DFT results

HSEsol predicts that the (1 0 1) surface plane of FePt2 (I4/mmm) (13.2 Å thick) has a magnetic moment per atom of 1.42 μB per atom.